Simulation summary

a delta-TiH₂(111) slab (17.9 Å thick film) was studied in GGA-PBE, where its surface energy equals 1.30 J m⁻².